Task: estimate the r²SCAN result for the (10-10) face of K-Ni-In compound KNi2In9 (P6/mmm, hexagonal) (ISPIN = 1).
Answer: WF 3.6 eV

Task: estimate the r2SCAN+rVV10 result for the (110) face of protactinium ruthenium carbide (PaRu3C) (Pm-3m, cubic).
Answer: WF 3.9 eV

Q: What does r²SCAN give for the (100) surface of LiCu2AlS4 (I-4)?
A: The WF is 5.2 eV.

Q: What does r²SCAN give for the (110) face of hafnium germanide (Hf3Ge) (P42/n, tetragonal)?
A: The WF is 3.5 eV.